{"formula": "La2Pd4GeAs3", "sg": "P-4m2", "case": "As_i^{0} center, cell size N_atoms = 30", "xc": "N12", "density of states within about 0.4 eV of the Fermi level [states/eV per atom]": 0.445}
{"formula": "Ag2GeS3", "sg": "Imm2", "case": "(010) surface plane, 11.6 Å thick", "xc": "hybrid DFT (HSE06)", "ionization potential [eV]": 5.78}
{"formula": "Hf2Fe2Ir4Co3NiGa4", "sg": "Fmm2", "xc": "DFT (PBEsol)", "mean distance from Ni to its 13 nearest neighbours [Å]": 2.721}
{"formula": "Heusler NbRu2Al", "case": "Ag_Al center, 1-in-8 replacement", "xc": "TM", "remark": "doubtful: it includes the strain energy of another functional's geometry", "substitution energy [eV]": 3.30}
{"formula": "Co4Cu3", "sg": "R-3m", "xc": "MEAM (force field)", "volume [Å³/atom]": 11.4}
{"formula": "BiAs3Se6", "sg": "P2_1/m", "case": "(010) surface plane, 3.8 Å thick", "xc": "hybrid DFT (HSE06)", "calculated band gap [eV]": 2.16}
{"formula": "Lu2ScAlO6", "sg": "R3", "case": "neutral Lu vacancy (site 1 of 2), 40-atom cell, from the pure elements", "xc": "mBEEF", "remark": "doubtful: it includes the strain energy of another functional's geometry", "formation energy [eV]": 13.91}
{"formula": "Na2SnGeF4Br2", "sg": "Pm", "xc": "DFT (PBEsol)", "remark": "doubtful", "hole mass (harmonic mean over directions) [m_e]": 1.271}
{"formula": "ZrNi3Ge2Si2", "sg": "Pm", "case": "V_Si^{0} center (10-fold site), cell size N_atoms = 32", "xc": "DFT (LDA)", "remark": "doubtful: a label or description may not fit the structure that was computed", "density of states within about 0.4 eV of the Fermi level [states/eV per atom]": 0.494}
{"formula": "RbCrC2O6", "sg": "R-3", "case": "Ge substituting for C, 1 in 8", "xc": "hybrid DFT (HSE06)", "lattice constant a [Å]": 4.868, "lattice constant c [Å]": 19.40, "mean distance from the doped site to its 3 nearest neighbours [Å]": 1.696, "change in volume per atom [%]": 2.988}
{"formula": "Mg-Zn-Bi compound MgZnBi", "sg": "C2/m", "xc": "rVV10", "density of states within about 0.2 eV of the Fermi level [states/eV per atom]": 0.281}
{"formula": "gold tin antimonide Au3SnSb2", "sg": "I4/mmm", "case": "V_Au^{0} center (next to 5 Sb and 1 Sn), cell size N_atoms = 30", "xc": "DFT (PBEsol)", "density of states within about 0.4 eV of the Fermi level [states/eV per atom]": 0.415}